Within r²SCAN, SrCa3S4 in Cmmm is found to have an electronic dielectric constant of 4.51, an ionic dielectric constant of 6.54, an optical index n of 2.12, a n_max − n_min of 0.001, a sub-gap reflectivity R of 0.129 and an electronic contribution to the polarizability of 24.9 Å³ per formula unit.